Simulation summary

At the HSE06 on r2SCAN geometries level, an O atom (bonded to 3 In and 1 Zn; 2.65 Å from the defect) at an O vacancy (charge +2; the missing O was bonded to 2 In and 1 Zn; nearest metals Zn at 2.2 Å, In at 2.3 Å, In at 2.4 Å, Zn at 2.7 Å and In at 3.0 Å) in amorphous In-Ga-Zn oxide (In:Ga:Zn = 3:1:2) (remark: such values missed their lab check; a learned potential made the glass; includes a lasting rearrangement of the glass) shows a ¹⁷O NMR quadrupolar coupling parameter C_Q of 3.33 MHz.
At the G0W0@ωB97X-D3(BJ)//ωB97X-D3(BJ) level, gaseous BCl2(NMe3) (name: dichloro(trimethylamine)boron) (remark: not checked against measurements) shows a binding energy of occupied level 13, counted from the highest, with levels of like energy grouped of 15.5 eV, a binding energy of occupied level 14, counted from the highest, with levels of like energy grouped of 15.5 eV, a binding energy of occupied level 15, counted from the highest, with levels of like energy grouped of 17.3 eV, a binding energy of occupied level 16, counted from the highest, with levels of like energy grouped of 18.5 eV, a binding energy of occupied level 17, counted from the highest, with levels of like energy grouped of 21.6 eV and a binding energy of occupied level 18, counted from the highest, with levels of like energy grouped of 24.1 eV.
According to RPBE//rev-vdW-DF2, the surface reaction CH3CH(CH3)OH(ads) → CH3C(CH3)OH(ads) + H(ads) on Cp-covered Rh(111) (1.9 Cp nm⁻²) (in-plane cell area 1.57 nm²) (remark: the clean surface's cell may differ in width) has a ΔΔE_TS (covered − clean, each vs. gas phase) of 0.16 eV.
At the r2SCAN level, a Ga atom (bonded to 4 O; to 5 O without the defect; 2.37 Å from the defect) at an O vacancy (charge +2; the missing O was bonded to 4 Ga; nearest metals Ga at 2.1 Å, Ga at 2.1 Å, Ga at 2.3 Å, Ga at 2.4 Å and Ga at 3.1 Å) in amorphous-phase Ga2O3 (remark: such values missed their lab check; a learned potential made the glass) shows a ⁷¹Ga QCC (C_Q) of -11.2 MHz and an electric field gradient asymmetry parameter of 0.25.
At the r2SCAN level, an extra N atom in amorphous Mo2C (mean over cells, most stable site half filled in equilibrium with ideal N2 gas) (remark: not checked against measurements; a most stable site has a host atom moved to another place, and a lower one may have been missed; a cell of the glass isn't fully settled; a learned potential made the glass) shows a lg(p_gas/bar) at 25 °C of -31.9, a lg(p_gas/bar) at 100 °C of -23.6 and a lg(p_gas/bar) at 400 °C of -9.1.
At the r2SCAN+rVV10 level, one Co atom on defect-free freestanding single-layer 1T-TiS2 (remark: not checked against measurements) shows a permeation barrier across the sheet, referenced to the lowest-energy site of 2.06 eV.
At the r2SCAN ΔSCF on HSE06 geometries level, an O atom (bonded to 2 Si at 1.79 to 1.91 Å and 1 In at 2.19 Å; 2.4 Å from the defect's centre; 0.4 Å into the amorphous SiO2 from the interface) at interstitial O (charge -2; 1.6 Å into the amorphous SiO2 from the interface) in a stack of amorphous SiO2 on amorphous InGaZnO4 (remark: atoms' shifts narrowly missed their lab check; one small model of the interface; includes a wider rearrangement of the stack; atoms move off their sites; includes this model's interface dipole) shows an O 1s core-level shift with respect to the mean binding energy in the interior of a-InGaZnO4 without the defect of -0.87 eV.
According to r2SCAN, interstitial Mg in amorphous Pd80Si20 (geometry-optimized from the largest cavities, site average) (remark: not checked against measurements; a learned potential made the glass) has a solution energy relative to bulk Mg of -0.93 eV.
According to optB88-vdW//rev-vdW-DF2, the reaction Al(dmap)I2* → AlI2* + dmap* on Al/Cu-terminated θ-CuAl2(101) (dmap: 1-dimethylamino-2-propoxide) (remark: this method puts whole depositions too far uphill) has a reaction energy at infinite separation of the adsorbed species of 0.09 eV.
According to rev-vdW-DF2, an ordered monolayer of the silanetriol C10H7F17O3Si (O-H* + R-Si(OH)3 → O-Si(OH)2R* + H2O, R = 1H,1H,2H,2H-perfluorodecyl) on Si(111), with one OH on each top Si atom (remark: this kind of calculation missed its lab check; the silanes aren't cross-linked) has a most favourable monolayer density in terms of energy per molecule (of 2.23, 2.61 and 3.13) of 2.23 molecules/nm².
At the HSE06 level, V_Ga near the interface of an Al2O3 layer on the As-terminated In0.5Ga0.5As(001) surface (in In0.5Ga0.5As, 2.4 Å off interface 2, lower face (001) of In0.5Ga0.5As terminated by As against Al2O3, bonded to 4 As) (remark: one site in one model; the defect moves or rebonds away from this site; this method missed its lab check) shows an isotropic As-75 hyperfine coupling constant of the atom with the largest spin density, charge state +2 of 218.3 MHz.
At the r2SCAN ΔSCF on r2SCAN+rVV10 geometries level, an N atom (bonded to N) of intact adsorbed N2 on clean m-HfO2(001) (areal coverage of 0.95 per square nanometer) (remark: not checked against measurements; the surface is metastable, as it has a lower form) shows a N 1s XPS shift, initial-state part (ref. N bonded to N in N2 gas) of 1.40 eV.
According to ωB97M-V//ωB97X-D3(BJ), the gas-phase dissociation Fe(CO)4(NCMe)⁻ (in loosely held pieces) → Fe(CO)3(NCMe)⁻ (rearranged) + CO (NCMe: acetonitrile) (remark: not checked against measurements; the double hybrid and the other functionals disagree; the ion may have a lower form) has a dissociation energy (T = 0 K) of 1.01 eV.
At the HSE06 on r2SCAN+rVV10 geometries level, zb-ZnO:Na,In with Na on 8.33% and In on 8.33% of cation sites (σ = 0, single SQS configuration, Zn40Na4In4O48) (remark: not checked against measurements) shows an energy difference from the wurtzite phase, E − E_wurtzite of 18.3 meV per formula unit.
According to ωB97X-D3(BJ), the protonolysis reaction Zr(OH)2Cl2(g) + H2O(g) → Zr(OH)3Cl(g) + HCl(g) has a reaction entropy change ΔS at 298 K and a pressure of 1 bar of 5.5 J/(mol K) and a ZPE contribution to the enthalpy of reaction of -9.9 kJ mol⁻¹.
According to r2SCAN with semicore states, an In atom (bonded to 5 O at 2.06 to 2.28 Å) in non-crystalline In–Ga–Zn oxide with [In]:[Ga]:[Zn] = 4:1:1 (melt-quench model no. 7, without defects) (remark: such values missed their lab check, which had only other elements; a learned potential made the glass) has a quadrupole coupling constant C_Q of ¹¹⁵In of -81 MHz.
At the r2SCAN ΔSCF on HSE06 geometries level, a Hf atom (bonded to 6 O at 2.10 to 2.20 Å; 2.1 Å from the defect's centre; 3.6 Å into the orthorhombic Hf0.5Zr0.5O2 from the interface) at an O vacancy (charge 0; 4.5 Å into the orthorhombic Hf0.5Zr0.5O2 from the interface) in a stack of orthorhombic Hf0.5Zr0.5O2(100) on amorphous SiO2 (remark: atoms' shifts narrowly missed their lab check; one small model of the interface; the alloy is an ordered stand-in; the frozen core made Hf's shifts 21% too large in test molecules) shows a ΔEB(Hf 4f) relative to the mean defect-free o-Hf0.5Zr0.5O2 line of -0.29 eV.
According to HSE06 on r2SCAN+rVV10 geometries, wurtzite AlN with 12.5% In and 12.5% Gd on the cation sublattice (σ = 0, Al36In6Gd6N48 SQS (one configuration), lowest path found for P reversal of 48 f.u., no constraint on the path) (remark: 4f levels left out) has a computed Eg (at the transition state) of 3.6 eV.
At the ωB97X-D3(BJ) level, the gas-phase oxidative addition MoCp2 + GeH4 → MoH(GeH3)Cp2 shows a reaction entropy change ΔS at 298 K and a pressure of 1 bar of -169.6 J/(mol K) and a ZPE contribution to the enthalpy of reaction of 16.3 kJ mol⁻¹.
At the HISS level, V_N near the SiO2/Al0.25Ga0.75N interface on the polar faces of Al0.25Ga0.75N (3.2 Å into the Al0.25Ga0.75N from interface 2, the N face, (000-1), of Al0.25Ga0.75N against SiO2, at a site bonded to 2 Al + 2 Ga, Fermi level at the VBM of Al0.25Ga0.75N, against N2 molecules) (remark: one site in one model; not checked against measurements) shows a formation energy (q = -1) of 9.13 eV.
At the r2SCAN + one-dimensional multiphonon theory with HSE06 coupling level, Mg on Ga's site next to a vacancy of Ga in wurtzite GaN (P63mc) (net spin 3 μB at charge -1 and 2 μB at charge -2) (remark: the spin is unsure; the pair isn't bound at some charges; from an extrapolated curve; other routes probably dominate; such values missed their lab check badly, and real capture can be far faster) shows a direct nonradiative multiphonon electron capture cross section at room temperature, initial charge state -1 of 7.7e-22 cm² and a σp (direct multiphonon, 300 K, q = -2) of 6e-18 cm².
According to rev-vdW-DF2, the reaction between surface-bound TiI4 and Si that leaves TiI3 and SiI adsorbed on a Ti5Si3(0001) surface terminated by both silicon and titanium (remark: this method puts whole depositions too far uphill; the program warned about an electronic state) has a reaction energy at infinite separation of the adsorbed species of -0.79 eV.
At the r2SCAN level, an In atom (with a share of the trapped electrons; neighbours O at 2.12, 2.21, 2.26, 2.31 and 2.48 Å; nearest metal Ga at 2.77 Å; 2.0 Å from the defect) at an O vacancy (charge 0; the missing O was bonded to 2 In and 1 Ga; nearest metals Ga at 1.6 Å, In at 2.0 Å, In at 2.6 Å, In at 3.1 Å and In at 3.4 Å) in non-crystalline In-Ga oxide of metal composition In:Ga = 2:1 (remark: such values missed their lab check, which had only other elements; a learned potential made the glass; the sign means little, as η is near 1) shows a quadrupole coupling constant C_Q of ¹¹⁵In of 54 MHz and an electric field gradient asymmetry parameter of 0.97.
At the r2SCAN ΔSCF on r2SCAN+rVV10 geometries level, a Ti atom (in Cl3Ti; bonded to 3 Cl, and to 2 Ge and 2 Si of the surface) of reacted TiCl4 (split into Cl3Ti (on Ge and Si) and Cl (on Si)) on (100)-oriented Si0.5Ge0.5 with a bare surface (tilted dimers, p(2×2) superstructure) (areal coverage of 0.82 per square nanometer) (remark: its lab check passed, but had no case like this; one random arrangement of the alloy; its calibration, in a metal, may not carry over; other products may be lower; less sure, as electrons probably drifted into a level that the hole pulls down; less sure for a transition metal in a compound) shows an EB(Ti 2p3/2) (adsorbate-free surface E_vac = 0, calibrated to one experimental line) of 460.64 eV.
According to rev-vdW-DF2 on r2SCAN+rVV10 geometries, the reaction Si-O + HBr → Si-Br + H-O of one molecule with one Si-O bond in borophosphosilicate glass with three B and two P to 14 Si (modelled as Si28B6P4O75) (lowest found in a search over such bonds) (remark: the same calculation in r2SCAN+rVV10 missed its lab check on reaction energies; the glass is a bond-switching model) has a reaction energy ΔE referenced to the isolated molecule and the bare glass, negative if favorable of -0.04 eV.
At the rev-vdW-DF2 level, the reaction CO* → C* + O* on Ru/Si-terminated CsCl-type RuSi(110) precovered with 14.4 Si per nm² (in-plane cell area 0.97 nm²) (remark: this method missed its lab check on clean surfaces' barriers; the surface itself rearranges) shows a transition-state energy relative to the separately adsorbed products of 3.17 eV, an ETS − E(gas-phase reactant) of 0.55 eV and a ΔΔE_TS (covered − clean, each vs. gas phase) of -0.50 eV.
According to r2SCAN on r2SCAN+rVV10 geometries, a Cl atom (in ClO2W; bonded to W) of reacted WO2Cl2 (split into ClO2W (on Cu) and Cl (on Cu)) on clean Cu(111) surface (areal coverage of 1.14 per square nanometer) (remark: other products may be lower) has a Bader atomic charge q(Cl) in the electronic ground state of -0.52 e, a Bader atomic charge q(Cl) in the core-hole final state, hole charge counted of 0.03 e and a screening electrons gained by the adsorbate with the core hole (Bader count, which overstates charge transfer) of 0.81.
According to PBE0-D3(BJ)//ωB97X-D3(BJ), the gas-phase dissociative electron attachment e⁻ + PdCl2(tmeda) → PdCl(tmeda) + Cl⁻ (tmeda: tetramethylethylenediamine) (remark: not checked against measurements) has a thermochemical onset at 0 K of -0.18 eV.
At the LAK on r2SCAN geometries level, an In atom (bonded to 6 O; 3.17 Å from the defect) at interstitial H (charge -1; as a hydroxyl; nearest metals In at 2.6 Å, In at 2.7 Å, In at 2.9 Å, In at 3.2 Å and In at 3.2 Å) in amorphous-phase In2O3 (remark: such values missed their lab check, which had only other elements; a learned potential made the glass; metals trap two of the electrons, and in HSE06 such forms are almost never as stable as charge +1; includes a lasting rearrangement of the glass) shows a quadrupole coupling constant C_Q of ¹¹⁵In of -132 MHz.
According to r2SCAN+rVV10//rev-vdW-DF2, MoOF4 adsorbed on Mo(110) precovered with 7.1 CH3 per nm² (1.12 nm² cell) (remark: the same calculation in rev-vdW-DF2 missed its lab check on clean surfaces; the layer rearranges into a higher form than its reference, and a lower one may exist; it may split as it lands) has a coverage-induced change in adsorption energy from the clean surface (positive if weaker) of 1.70 eV.
According to HSE06, Cu on C's site in Si2CN4 (Aea2) (remark: less sure for a partly filled d or f shell; the host's gap may be too narrow; this method missed its lab check) has a (-1/-2) thermodynamic transition level above the valence band edge of 3.30 eV and a (-1/-2) thermodynamic transition level below the conduction band edge of 2.48 eV.
According to r2SCAN+rVV10//rev-vdW-DF2, SiH2I2* → SiHI2* + H* on Si-terminated NbSi2(10-12) with 13.7 Si/nm² preadsorbed (in-plane cell area 1.53 nm²) (remark: not checked against measurements; the layer has a lower arrangement that the search missed) has a reaction energy at infinite separation of the adsorbed species of -1.09 eV.